DFT results

When C$_{6}$H$_{9}$N$_{3}$Te$_{2}$ (P2$_{1}$) is calculated with HSE06+D3, the calculated minimum direct band gap is 2.231 eV.